Calculated properties

Formula, Space group, Functional, First-neighbor distance r(Sc–Sc) [Å], Nearest-neighbour Y–Sc distance [Å], Nearest-neighbour Sc–Hf distance [Å]
YSc3Hf, Pmma, DFT (r2SCAN), 2.85, 3.13, 3.25